Calculated properties

r²SCAN run on mullite-type Al5O6(BO3) finished: largest eigenvalue of κ_lat (r2SCAN, phonon BTE, T = 300 K) = 11.32 W/m·K
r²SCAN run on CuHgInTe3 (space group C2221), temperature: 300 (remark: without scattering by electrons) finished: largest eigenvalue of κ_lat (r2SCAN, phonon BTE, T = 300 K) = 1.84 W/m·K, κL (avg., isotopically pure, 300 K, r2SCAN-BTE) = 1.54 W/m·K, lattice contribution to the thermal conductivity along a at room temperature (Boltzmann transport, r2SCAN functional) = 1.03 W/m·K, phonon thermal conductivity along b at room temperature from r²SCAN Boltzmann transport calculations = 1.73 W/m·K, κph ∥ c (300 K, BTE, r2SCAN) = 1.84 W/m·K
r²SCAN run on AgHg2GaS4 (space group I-42m, #121) finished: largest eigenvalue of κ_lat (r2SCAN, phonon BTE, T = 300 K) = 0.42 W/m·K
r²SCAN run on Hf3SnO8 (space group P-1, #2), temperature: 300 finished: largest eigenvalue of κ_lat (r2SCAN, phonon BTE, T = 300 K) = 7.05 W/m·K, κL (avg., isotopically pure, 300 K, r2SCAN-BTE) = 6.54 W/m·K, proportion of heat-carrying phonon scattering due to four-phonon interactions in an r2SCAN BTE calculation at room temperature = 4.0 %, phonon mean free path at which the normalized cumulative κL reaches 0.5 (BTE with r2SCAN, T = 300 K) = 38.5 nm, lattice contribution to the thermal conductivity along a at room temperature (Boltzmann transport, r2SCAN functional) = 6.90 W/m·K, phonon thermal conductivity along b at room temperature from r²SCAN Boltzmann transport calculations = 5.84 W/m·K